DFT results

According to HSE, La2Rh4FeP3 (P-4m2) has an energy of formation of -1.2 eV per atom.
According to r²SCAN, Ir3Pt4Cu (P4/mmm, No. 123) has a volume of 14 Å³ per atom.
At the GGA-PBEsol level, ZnHgSb (P63mc) shows a density of 9.066 g/cm³, a mean distance to the nearest neighbour of 2.810 Å, a lattice constant a of 4.155 Å, a lattice constant c of 9.500 Å and a mean distance from the Hg site to its 7 nearest neighbours of 2.936 Å.
According to r²SCAN, Sr2ZrPdO6 (Fm-3m) (remark: doubtful) has a mean electron mass of 0.38 electron masses.